Compound & Symmetry & Case & Theory & μ(Pt) at the transition state [μ_B] & Transition-state relaxation volume [Å³] & Closest Pt-Ti contact in the saddle-point configuration [angstrom] & Closest Pt-Si contact in the saddle-point configuration [angstrom] \\
\hline
hexagonal pentatitanium trisilicide (Ti₅Si₃) & P6₃/mcm, #193 & migration of the Pt interstitial & r2SCAN meta-GGA & 0.0 & 19.3 & 2.36 & 2.70 \\